Computed values

Formula & Symmetry & System & Theory & Result \\
\hline
AlGa2N3 & Cmc21 & - & DFT (r2SCAN) & density 5.22 g/cm³; energy above competing phases 1 meV/atom; cohesive energy 4.92 eV/atom \\
Mn2AlHf2N5 & R3m & - & DFT (r2SCAN) & bulk modulus 188 GPa \\
Zr5Pb10Ba6O16Se4S6 & I4/mmm & - & DFT (r2SCAN) & volume 20.6 Å³ per atom \\
Hf2CaO5 & P21/c & - & an independent-particle absorption spectrum (r2SCAN, shifted to HSE06's gap) & computed height of the onset of absorption above the band gap 0.48 eV; birefringence at 589 nm 0.024; refractive index at 589 nm 2.10 \\
ZnSb2 & Pna21 & (110)-oriented surface & r2SCAN+rVV10 & surface energy 0.54 J/m² \\
Be24Mg6Se25S5 & Pm & - & r2SCAN+rVV10 & computed band gap 2.41 eV \\
Si15C16P & I-43m & - & DFT (r2SCAN) & net moment 0.00 μB per atom \\
Na3BiSe3 & R3c & - & r2SCAN+rVV10 & net moment 0.00 μB per atom \\